Simulation summary

[r²SCAN+rVV10] Mg3LuTlS5 (space group P2/m, No. 10): ρ = 5.02 g/cm^3, E_compound − E_competing phases = 25 meV per atom, E_coh = 4.45 eV per atom
[r²SCAN+rVV10] CrBrCl (space group Cm, No. 8): ρ = 3.79 g/cm^3, E_coh = 3.39 eV per atom